PET-OMAD-S (machine-learned potential) gives W substituting for Mo (next to 1 Mo and 7 Ta) in Ta$_{4}$Mo$_{3}$ in R3m (1-in-12 replacement) a ΔE$_{sub}$ of 0.18 eV.
r²SCAN+SOC predicts that Zn substituting for Mg in MgSc$_{2}$Ni in P4/mmm (1-in-8 replacement) (remark: doubtful: it includes the strain energy of another functional's geometry) has a ΔE$_{sub}$ of -0.30 eV.
r2SCAN gives Bi substituting for Te in cinnabar CdTe (1-in-12 replacement) a ΔE$_{sub}$ of 1.84 eV.
PBEsol predicts that Sb substituting for S (site 3 of 3) in CsAgTeS$_{3}$ in P2$_{1}$/c (1-in-12 replacement) (remark: doubtful) has a ΔE$_{sub}$ of 1.80 eV.